LuCuO2 in P63/mmc was studied in an optimally tuned hybrid (PBE-based), where its tuned short-range Fock exchange fraction α equals 28.6 % and its Wannier spread Ω of the orbital used for tuning equals 1.15 Å².